Formula	Space group	System	Theory	Remark	net magnetization [Bohr magnetons per atom]	lab value
titanium aluminum nitride TiAl₃N₄	Pm3̄m	fixed Al₃InN₄ cell	LDA (VWN)	-	0.0	-
FePtPdCu	I-4m2	-	MS2	-	1.0	-
cobalt copper aluminum oxide CoCuAl₄O₈	F4̄3m	-	LDA	-	0.2	-
cerium sesquioxide	P3̄m1	-	r2SCAN	-	0.4	-
TiVSn2S8	P-3m1	-	PBEsol+SOC	-	0.1	-
AgNi2IO6	R3	+1% biaxial strain in the (0001) plane	PBEsol	not the ground state	0.4	-
Ba2RuZnO6	I4/mmm	on the lattice of Sr2RuZnO6	PBEsol	-	0.2	-
Ni	Im-3m	-	LDA	-	0.0	Ni (bcc, Im-3m): saturation moment per atom 0.52 μB (film under 3.5 nm thick on GaAs(001))
Ni₁₂AlAgCu₂ intermetallic	P1̄	under biaxial strain of +3% in the (010) plane, other dimensions fixed	PBEsol	-	0.3	-
cesium erbium oxide CsErO₂	R3̄m	-	r2SCAN	-	0.8	-
PuGa2	P6/mmm	+1.5% biaxial strain in the (11-20) plane	mTASK	-	2.0	-
Ni₂Co₃Ru₅ intermetallic	Amm2	Amm2 site ordering, fraction of unlike pairs = 50%	OFR2	-	0.3	-
Fe₅BGe₂	I4/mcm	under biaxial strain of +3% in the (100) plane, other dimensions fixed	PBEsol	-	1.2	-
Ni₂Pd₄Co₃In₃ intermetallic	P3m1	-	rSCAN	-	0.5	-
calcite-type iron borate	-	+1% [0001] uniaxial strain	r2SCAN	-	0.0	-
strontium uranium copper sulfide Sr₂UCu₂S₅	C2/m	+3% [001] uniaxial strain	HISS	-	0.2	-